When ordered Cu-for-Ru substitution (1 per 16 Ru sites) in Ru in P63/mmc, hexagonal (neutral Ru15Cu cell of symmetry P-6m2) is calculated with r²SCAN (remark: good to about 1 Å³), the (V_alloy − V_host) per Cu atom is -1.2 Å3.